| formula | symmetry | case | theory | remark | defect formation energy [eV] |
|---|---|---|---|---|---|
| AuHf | No. 129 | neutral oxygen interstitial, 32-atom simulation cell, with respect to the elemental phases | vdW-DF-cx | doubtful: it includes the strain energy of another functional's geometry | -5.09 |
| Hf5Mo5Ge6 | No. 150 | neutral vacancy on the molybdenum sublattice (14-fold site), 32-atom simulation cell, with respect to the elemental phases | r2SCAN+SOC | doubtful: it includes the strain energy of another functional's geometry | 0.58 |
| Y3Rh2AuIn3 | No. 157 | neutral gold antisite on the rhodium site, 27-atom simulation cell, with respect to the elemental phases | PET-OMAD-S (machine-learned potential) | - | -0.33 |
| Cd4SeTe3 | No. 6 | neutral cadmium antisite on the tellurium site (site 3 of 6), 32-atom simulation cell, with respect to the elemental phases | PET-OMat-S (machine-learned potential) | - | 2.55 |
| LaAu2Ge2 | No. 129 | neutral lanthanum antisite on the gold site (5-fold site), 30-atom simulation cell, with respect to the elemental phases | r2SCAN+SOC | doubtful: it includes the strain energy of another functional's geometry | 2.01 |
| Co13Ni3 | No. 38 | neutral vacancy on the nickel sublattice (next to 9 Co and 3 Ni), Ni-rich limit, 32-atom supercell | r2SCAN | - | 1.88 |
| WMo3Se7Te | No. 6 | neutral tungsten antisite on the molybdenum site (next to 6 Se), 24-atom simulation cell, with respect to the elemental phases | rVV10 | - | 0.41 |
| Hf3TiS5Se3 | - | neutral Se vacancy (site 1 of 3) in a sheet, 36-atom cell, from the pure elements | HSE06 | doubtful: it includes the strain energy of another functional's geometry | 2.33 |
| Sc4AuSeS2 | No. 10 | neutral vacancy on the gold sublattice, 32-atom simulation cell, with respect to the elemental phases | r2SCAN | - | 1.65 |
| In3Se2 | No. 43 | neutral indium antisite on the selenium site, In-rich limit, 30-atom supercell | PBEsol | - | 0.59 |
| Ba3Y2MoO9 | No. 164 | neutral yttrium antisite on the barium site (site 1 of 2), 30-atom simulation cell, with respect to the elemental phases | LDA | doubtful: it includes the strain energy of another functional's geometry | 2.00 |
| InAl7PAs7 | No. 8 | neutral hydrogen interstitial, 32-atom simulation cell, with respect to the elemental phases | optB88-vdW | doubtful: it includes the strain energy of another functional's geometry | 2.01 |